{"formula": "Ba2GeSb4S10", "sg": "P42/mbc, No. 135", "case": "interstitial H, optimal growth conditions for forming the defect", "xc": "r²SCAN+rVV10 with HSE06 band edges", "remark": "further charges may be stable", "formation energy at the VBM for charge state +1 [eV]": -0.12, "formation energy at the VBM for charge state -1 [eV]": 2.71}
{"formula": "SrGa2S4", "sg": "Fddd", "case": "(010) surface, ending in S over 2 Sr, from the bulk band edges", "xc": "HSE06", "EA [eV]": 1.73}
{"formula": "Ba2AsSe3Br", "sg": "Pnma, No. 62", "case": "substitutional Sn impurity at the As site", "xc": "HSE06", "remark": "further charges may be stable", "E(+/−) - E_VBM [eV]": 0.83, "E_CBM - E(+/−) [eV]": 1.76}
{"formula": "chalcopyrite ZnSiP2", "sg": "I-42d", "case": "neutral Zn vacancy, Zn-rich", "xc": "r²SCAN", "formation energy before relaxation [eV]": 3.74}
{"formula": "PdCrSe4", "sg": "C2/m", "xc": "r²SCAN+rVV10", "area-normalized exfoliation energy [meV/Å^2]": 28.4, "E_exfoliation [meV per atom]": 109, "E_exf (unrelaxed layer) [meV/Å^2]": 37.9, "exfoliation energy E_exf referenced to a more stable stacking sequence [meV/Å^2]": 29.1, "single-layer electronic density of states at the Fermi energy [per eV per atom]": 0.36}
{"formula": "fresnoite (Ba2TiSi2O8)", "case": "substitutional K impurity at the Ba site", "xc": "r²SCAN with HSE06 band edges", "remark": "further charges may be stable", "number of singly occupied orbitals in the 0 charge state": 1, "number of singly occupied orbitals in the -1 charge state": 0.00}
{"formula": "manganese niobium vanadium selenide MnNbVSe4", "sg": "Cm, No. 8", "case": "(001) slab, V termination above Se", "xc": "r²SCAN", "E_vac − EF [eV]": 3.62}
{"formula": "tungstenite (tungsten disulphide)", "sg": "P63/mmc, No. 194", "case": "interstitial N", "xc": "r²SCAN+rVV10 with HSE06 band edges", "PL FWHM (300 K, electron capture, initial charge 0) [eV]": 0.19}
{"formula": "sodium phosphide NaP15", "sg": "P-1, No. 2", "xc": "r²SCAN+rVV10", "area-normalized exfoliation energy [meV/Å^2]": 22.0, "E_exfoliation [meV per atom]": 42, "monolayer E_vac − E_VBM [eV]": 5.65, "E_vac − E_CBM (monolayer) [eV]": 4.03}
{"formula": "magnesium gallium vanadium oxide MgGa2V3O8", "sg": "C2/m, No. 12", "xc": "r²SCAN+U", "enthalpy of formation [eV atom⁻¹]": -2.48}
{"formula": "beta-gallium(III) oxide", "sg": "C2/m, No. 12", "case": "Ga-site vacancy, 4i, frac. coords. 0.09 0 0.29, growth conditions minimizing the defect's E_form", "xc": "r²SCAN with HSE06 band edges", "remark": "further charges may be stable", "formation energy at the VBM for charge state +3 [eV]": 2.42, "formation energy at the VBM for charge state +2 [eV]": 3.02, "formation energy at the VBM for charge state +1 [eV]": 4.25, "formation energy at the VBM for charge state 0 [eV]": 6.09, "formation energy at the VBM for charge state -1 [eV]": 7.98, "formation energy at the VBM for charge state -2 [eV]": 9.62}
{"formula": "LaPdSn", "sg": "Pnma", "case": "(100) surface, ending in La over Sn", "xc": "r²SCAN", "surface energy γ [J/m2]": 1.06}
{"formula": "platinum antimonide Pt3Sb", "sg": "I4/mmm, No. 139", "xc": "r²SCAN", "minimum Pt–Pt interatomic distance [Å]": 2.78, "distance between the nearest platinum and antimony atoms [Å]": 2.79}
{"formula": "Te4O9", "sg": "R-3, No. 148", "case": "interstitial H, chemical potentials set by the host's decomposition products", "xc": "r²SCAN+rVV10 with HSE06 band edges", "remark": "further charges may be stable", "formation energy ΔEf with the Fermi level at the center of the bandgap [eV]": 0.37}
{"formula": "Sc-Pt-Ag-In compound Sc4PtAg2In", "sg": "R-3m, No. 166", "case": "(10-11) slab, In termination above Sc and, on the other side, Sc termination above Ag, Sc and Pt", "xc": "r²SCAN", "γ_avg [J/m2]": 1.43, "tensile surface stress averaged over both faces and all in-plane directions [N/m]": 1.2}
{"formula": "1T-TiS2", "sg": "P-3m1", "case": "self-trapped electron", "xc": "r²SCAN+rVV10", "remark": "no self-trapped carrier was found", "trapping energy E_trap [eV]": 0.00}
{"formula": "hexagonal lithium phosphide", "case": "substitutional C impurity at the P site, optimal growth conditions for forming the defect", "xc": "r²SCAN with HSE06 band edges", "formation energy ΔEf with the Fermi level at the center of the bandgap [eV]": 2.30}
{"formula": "2H-SiC", "sg": "P63mc", "case": "interstitial Si", "xc": "r²SCAN with HSE06 band edges", "ZPL energy for hole capture by the 0 charge state [eV]": 2.16, "lattice relaxation energy for hole capture by the 0 charge state [eV]": 0.70, "peak photon energy emitted if hole capture by the 0 charge state is radiative [eV]": 1.46, "emission FWHM at room temperature for hole capture in charge state 0 [eV]": 0.52}
{"formula": "dolomite-type barium titanium borate", "case": "B-site vacancy", "xc": "HSE06", "remark": "The perfect crystal gains by a distortion that a defect or a carrier set off in another calculation, so it is probably unstable at 0 K, and these numbers are for the undistorted form", "E(2+/+) - E_VBM [eV]": 1.19, "E_CBM - E(2+/+) [eV]": 3.04, "E(+/0) - E_VBM [eV]": 1.99, "E_CBM - E(+/0) [eV]": 2.24}
{"formula": "Ba2MnTaO6", "sg": "I4/mmm", "case": "(001) surface, ending in O over 2 Ba, from the bulk band edges", "xc": "r²SCAN+U", "EA [eV]": 2.14}
{"formula": "lutetium tungsten oxide Lu2WO6", "sg": "P212121, No. 19", "case": "interstitial H, optimal growth conditions for forming the defect", "xc": "r²SCAN with HSE06 band edges", "formation energy ΔEf with the Fermi level at the center of the bandgap [eV]": 0.01}
{"formula": "FeHfSbO6", "sg": "P42nm, No. 102", "case": "(110) slab, 3 O termination above Fe2Hf2Sb2O6", "xc": "r²SCAN+U", "outward displacement of the outermost O atoms relative to the slab centre [Å]": 0.02}
{"formula": "GaPoBr", "sg": "P21/c, No. 14", "case": "substitutional Mg impurity at the Ga site", "xc": "DD-RSH-CAM", "remark": "further charges may be stable", "E(0/−) - E_VBM [eV]": 0.87, "E_CBM - E(0/−) [eV]": 1.77}
{"formula": "bismuth diselenide", "sg": "C2/m, No. 12", "case": "substitutional Cl impurity at the Se site, Wyckoff 4i, at 0.31 0 0.38 in direct coordinates", "xc": "HSE06", "E(+/0) - E_VBM [eV]": 0.79, "E_CBM - E(+/0) [eV]": 0.00}
{"formula": "Sr-In compound Sr5In3", "sg": "I4/mcm, No. 140", "case": "(101) slab, Sr termination above Sr and In and, on the other side, Sr termination above In", "xc": "r²SCAN", "γ_avg [J/m2]": 0.59, "tensile surface stress averaged over both faces and all in-plane directions [N/m]": 0.3}
{"formula": "MgCdSi2P4", "sg": "I-4", "case": "neutral Si vacancy, site 2b at 0 0 0.5, Si-rich", "xc": "r²SCAN", "remark": "ends as P on Si's site beside a vacancy of P", "formation energy [eV]": 2.94}
{"formula": "calcium tetraborate", "sg": "Pmn21, No. 31", "case": "substitutional Be impurity at the B site, 4b site (0.25, 0.82, 0.02), under growth conditions most favorable to the defect", "xc": "r²SCAN with HSE06 band edges", "remark": "further charges may be stable", "formation energy ΔEf with the Fermi level at the center of the bandgap [eV]": -0.99}
{"formula": "SrBi6O4(PO4)4", "sg": "P-1, No. 2", "case": "substitutional Cl impurity at the O site, Wyckoff 2i, at 0.32 0.91 0.9 in direct coordinates", "xc": "HSE06", "remark": "further charges may be stable", "E(+/−) - E_VBM [eV]": 4.07, "E_CBM - E(+/−) [eV]": 0.86}
{"formula": "cubic antiperovskite Ca3SiO", "case": "(210) slab, a half-occupied layer of CaSi termination above Ca2O, from the bulk band edges", "xc": "HSE06", "VBM depth below vacuum [eV]": 2.81}
{"formula": "barium hafnium oxide Ba3Hf2O7", "sg": "I4/mmm, No. 139", "case": "interstitial Ba", "xc": "r²SCAN with HSE06 band edges", "number of singly occupied orbitals in the +2 charge state": 0.00, "number of singly occupied orbitals in the +1 charge state": 1, "number of singly occupied orbitals in the 0 charge state": 0.00}
{"formula": "Sr3W2O9", "sg": "C2/c", "case": "interstitial H", "xc": "HSE06", "E(+/0) - E_VBM [eV]": 3.84, "E_CBM - E(+/0) [eV]": 0.46, "E(0/−) - E_VBM [eV]": 3.98, "E_CBM - E(0/−) [eV]": 0.32}
{"formula": "BeSeO3·H2O", "sg": "P212121, No. 19", "case": "self-trapped electron", "xc": "r²SCAN", "trapping energy E_trap [eV]": 1.43, "level position below the CBM [eV]": 3.76, "lattice deformation energy [eV]": 2.33}